First-principles data

[DD-r²SCAN] quartz-type germanium(IV) oxide, complex formed by a Hf substitutional on Ge and a F substitutional on O, minimum-energy configuration at every charge state (remark: not checked against measurements): relaxation volume (charge +1, Fermi level at the valence band top) = 11.2 Å³, relaxation volume (charge +1, Fermi level at the conduction band bottom) = 18.8 Å³, slope of the formation energy with tensile biaxial strain in the (001) plane (charge +1, Fermi level at the valence band top) = -35 meV/%, slope of the formation energy with tensile strain under uniaxial stress along [100] (charge +1, Fermi level at the valence band top, minimum over orientations) = -37 meV/%, slope of the formation energy with tensile strain under uniaxial stress along [100] (charge +1, Fermi level at the valence band top, maximum over orientations) = 34 meV/%
[r2SCAN meta-GGA] alpha-aluminum(III) oxide (R-3c), complex formed by a Si substitutional on Al and a C substitutional on Al, charge -1, C1 symmetry, local vibrational mode: the highest of 5 (remark: its lab check passed, but had no case like this): isotope shift of the harmonic wavenumber (¹³C in place of ¹²C at the defect's C) = -30.8 cm-1, isotope shift of the harmonic wavenumber (³⁰Si in place of ²⁸Si at the defect's Si) = -3.7 cm-1
[r²SCAN on HSE06 geometries] zincblende gallium monoarsenide, complex formed by the H interstitial and a S substitutional on As, charge +1, spin 1/2, about C3v symmetry, nucleus: As with 4 Ga at 2.44 to 2.45 Å, 8.52 Å from the atom with the most spin, mean of 3 alike (remark: this charge is never the stable one; rough, as it's sensitive to the k-mesh): quadrupole coupling eQVzz/h of ⁷⁵As = -5.31 MHz
[CCSD(T)//ωB97X-D3(BJ)] gas-phase dissociative ionization e⁻ + GaCpCl2 → GaCpCl + Cl⁺ + 2 e⁻ (remark: not checked against measurements): thermochemical threshold energy at 0 K = 17.06 eV